Computed values

Crystal & System & Theory & Remark & Solute energy at the most stable free-surface site on either side of the fracture, relative to interstitial solution in bulk Rh (negative = segregates) [eV] \\
\hline
H at the fcc Rh Σ5 (210)[001] symmetric tilt GB & solute coverage of one atom per 0.81 nm² & r2SCAN & not checked against measurements; the host has moments that may be an artifact & -0.89 \\